B4N3P [R-3m, No. 166] | PET-MAD-S 1.6+D3(BJ) (machine-learned potential) | formation energy from the elements: -0.8 eV atom⁻¹
GaSc3N4 [Pmm2, No. 25] | PBE | cell volume per atom: 13 Å^3/atom
BaSrBi6 [P4/mmm, No. 123] | PBE | formation energy from the elements: -0.5 eV atom⁻¹
Hf2SSe2Te [P3m1] | r2SCAN+D3(BJ)-ATM (remark: doubtful) | density of states within about 0.4 eV of the Fermi energy: 0.121 states/eV per atom
lithium zinc antimonide [P63mc, No. 186], (11-20) surface, 8.7 Å film | PBE | CBM depth below vacuum: 3.3 eV
ScAlN2 [P4/mmm, No. 123] | PBEsol | cell volume per atom: 10 Å^3/atom
LiSbTe2 [R-3m], (11-20) surface, 4.3 Å film | PBEsol | surface energy γ: 0.3 J/m²
nickel trialuminide [R-3m, No. 166], (11-20) surface, 5.7 Å film | PBEsol | density of states within about 0.2 eV of the Fermi energy: 0.530 states/eV per atom
Ga2TeSe [P3m1, No. 156], As_{Se} center (site 2 of 4), 25% As | PBE+D3(BJ) | lattice parameter along the a axis: 3.941 Å | lattice constant c: 32.06 Å | average distance from the impurity site to the 3 nearest atoms: 2.451 Å | ΔV/V (per-atom volumes): -1.189 %
Hf2S [P63/mmc] | vdW-DF-cx (remark: doubtful: it includes the strain energy of another functional's geometry) | formation energy from the elements: -1.2 eV atom⁻¹
Pb3Sn2S4Se [R3m], (11-20) surface, 8.5 Å film | PBE | ionization energy: 4.5 eV
boron nitride [I-4m2, No. 119], Si_{B} center, under -2% of biaxial strain in the (001) plane, 6.25% Si | PBE | lattice parameter along the a axis: 2.511 Å | lattice constant c: 3.738 Å | average distance from the impurity site to the 4 nearest atoms: 1.698 Å | ΔV/V (per-atom volumes): 2.315 %
SnSSe [P3m1, No. 156] | LDA | hole conductivity effective mass (directional harmonic mean): 0.653 m_0
TaNb4N5 [I4/m], (001) surface, 8.7 Å film | PET-MAD-S 1.6 (machine-learned potential) | surface energy γ: 1.2 J/m²
In2AlAs3 [I-4m2, No. 119], (100) surface, 6.3 Å film | optB88-vdW | CBM depth below vacuum: 4.6 eV
Ti3Ag [P63/mmc], (0001) surface, 9.6 Å film | LDA | work function Φ: 4.5 eV
P2-type sodium cobalt oxide, (11-20) surface, 4.4 Å film | PBE | surface energy γ: 1.4 J/m²
GeSi2 [C2/m, No. 12] | MACE-MPA-0 (machine-learned potential) | formation energy from the elements: 0.0 eV atom⁻¹
Sb4AsTe4Br, two-dimensional structure | PBE+D3(BJ) | calculated largest E_g near the Fermi energy: 0.707 eV | calculated gap between the highest occupied and lowest unoccupied levels: 0.707 eV
Mg2SnSiN4 [I-4, No. 82], (100) surface, 11.8 Å film | PBE | work function Φ: 5.3 eV
In4AsP3 [P-43m, No. 215] | PBE | lattice parameter along the a axis: 6.014 Å
cadmium telluride [P3m1, No. 156], Bi_{Te} center, 1 in 18 | MACE-MPA-0 (machine-learned potential) | substitution energy E_sub: 1.4 eV
TiTaSi2 [P-6m2, No. 187], (11-20) surface, 8.7 Å film | PET-OMAD-S (machine-learned potential) | surface energy γ: 1.9 J/m²
Pb2TeS [P4/mmm, No. 123], (110) surface, 9.4 Å film | LDA | CBM depth below vacuum: 4.4 eV
BiSbSTe2 [R3m], N substituting for S, 1 in 7 | PBE+D3(BJ) | substitution energy E_sub: 3.0 eV
AuCu3 [R-3m], (11-20) surface, 5.4 Å film | PBEsol (remark: doubtful: the k-mesh, or the interpolation on it, may be too coarse) | work function Φ: 4.7 eV
VMnB8 [P2/m, No. 10], (110) surface, 7.4 Å film | PBE (remark: doubtful) | work function Φ: 4.9 eV
Ba6HfTiO10 [I-42m] | TPSS | calculated band gap E_g: 3.0 eV
AuAlAsBr [Cc], (010) surface, 18.2 Å film | r2SCAN+D4 | CBM depth below vacuum: 3.4 eV
GeSi11 [Cm, No. 8], neutral v_{Si} center (site 11 of 11), 36-atom cell | optB88-vdW (remark: doubtful) | net μ_spin per cell: 0.499 Bohr magnetons | maximum atom-resolved spin moment: 0.106 Bohr magnetons
6H-zinc sulphide [P63mc, No. 186] | HSE06@PBE | calculated band gap E_g: 3.2 eV [measured: band gap 3.84 eV (6H)]
stishovite (SiO2) [P42/mnm], (100) surface, 8.5 Å film | r2SCAN+D3(BJ) | CBM depth below vacuum: 3.8 eV [measured: SiO2 (amorphous): electron affinity 0.9 eV (300 K, approximate)]